Calculated properties

Q: What does r²SCAN+rVV10 give for 4-atom Bi cluster on clean Ge(100), p(2×2) asymmetric-dimer reconstruction (lowest in energy among the heaped or upright isomers)?
A: The closest Bi···Bi contact within the cluster is 3.00 Å, the distance to the nearest surface Ge atom is 2.72 Å, the net atomic charge summed over the cluster, Bader method is 0.29 e, the ms of the cluster (Hirshfeld, net) is 0.0 Bohr magnetons and the adhesion energy relative to the free cluster frozen in its supported geometry (positive = bound) is 5.84 eV.